| Formula | Symmetry | Method | Atomic volume [Å³ per atom] |
|---|---|---|---|
| Ba2 Ca2 O1 P2 | I4/mmm | PBEsol | 24.9 |
| Zn6S2SeTe3 | Cm | HSE06 | 24.8 |